Calculated properties

r2SCAN predicts that MgCrB14 (space group Imma) has an average net Bader charge per Mg atom of 1.71 e, an average net Bader charge per Cr atom of 1.15 e and an average net Bader charge per B atom of -0.20 e.

r2SCAN predicts that tetragonal AuRhMg2 (space group P4/mmm) has an average net Bader charge per Mg atom of 1.60 e, an average net Bader charge per Rh atom of -1.71 e and an average net Bader charge per Au atom of -1.49 e.